Calculated properties

Crystal, Space group, Functional, Remark, Mixing energy relative to HfTiN2 and HfMoN2 in the P-6m2 structure [meV atom⁻¹]
Hf3Ti2MoN6, #189, PBE, doubtful: it includes the strain energy of another functional's geometry, -42.68